Computed values

Compound; Symmetry; System; Method; Result
orthorhombic Ag₂ScF₅; Immm; 3 GPa; r2SCAN; "distance from F to its farthest first-shell neighbor 2.003 Å; relative change in volume ΔV/V0 -4.779 %"
orthorhombic CdHg₂S₂Se; Cmc2₁; -; PBEsol; "G_Hill 15.27 GPa; polycrystalline Young's modulus (Hill) 42.04 GPa; Voigt-Reuss-Hill Poisson ratio ν_VRH 0.377; isotropic aggregate VP 3.341 km s⁻¹; polycrystalline shear wave velocity 1.485 km s⁻¹; Debye temperature from elastic wave velocities 167.8 K"
La2O; P63mc; -; MACE-MPA-0 (machine-learned potential); "G_Hill 14.37 GPa; polycrystalline Young's modulus (Hill) 39.34 GPa; C11 80.94 GPa; C12 33.17 GPa; C13 30.65 GPa; C33 100.2 GPa"
orthorhombic Cr₂PdNi₃P₃; Amm2; -; HSE06; mean atomic volume 12.1 Å³ per atom